Compound, Symmetry, System, Functional, Result
Ca3LaSe4, Cmmm, -, LAK, electronic density of states near the Fermi level (within about 0.2 eV) 0.279 states/eV per atom
NpAsTe, "P4/nmm, #129", +3% uniaxial strain along [001], PBEsol, electronic density of states near the Fermi level (within about 0.2 eV) 2.546 states/eV per atom; spin polarization around the Fermi energy 92.77 %; maximum site-projected spin moment 3.427 μ_B; strain energy Es 3.977 meV/atom; σ_uniaxial (tensile > 0) 1.917 GPa